{"formula": "Bi₂Te₃ (bismuth telluride)", "case": "atomically thin sheet, biaxial strain ε∥ = +2.25%", "xc": "HSE06+D4", "calculated smallest direct gap [eV]": 1.675}